Calculated properties

| Crystal | Symmetry | Case | Method | Remark | Result |
|---|---|---|---|---|---|
| cubic Ge | No. 227 | Bi_Ge at the ISF on the (111) plane, defect charge +1, its bulk site taken as zero | r2SCAN (VASP) | not checked against measurements | E_seg (hexagonal stacking, 0.4 Å from the fault midplane) -0.078 eV; E_seg (hexagonal stacking, 2.9 Å from the fault midplane) -0.058 eV; E_seg (cubic stacking, 3.7 Å from the fault midplane) -0.018 eV; E_seg (cubic stacking, 10.3 Å from the fault midplane) 0.000 eV |
| cubic GaAs | No. 216 | B_Ga at the ISF on the (111) plane, defect charge 0, its bulk site taken as zero | HSE06 on r2SCAN geometries (VASP) | not checked against measurements | segregation energy in a hexagonally stacked layer 0.4 Å from the fault centre towards the cation face 0.035 eV; site energy E_site in hexagonal (ABA) stacking at a distance of 2.9 Å from the central plane of the fault in the anion-face direction 0.052 eV; E_site at d = 3.7 Å from the fault center (cation-face side, cubic layer) -0.009 eV |